Ba4TeO3 (No. 221) by PET-OMAD-S (machine-learned potential) => atomic volume 28 A^3/atom